Task: estimate the N12 result for YLa5P2S4 in P1, No. 1 (remark: doubtful: it includes the strain energy of another functional's geometry).
Answer: mixing enthalpy with respect to C2/m Y3PS2 and C2/m La3PS2 9.151 meV/atom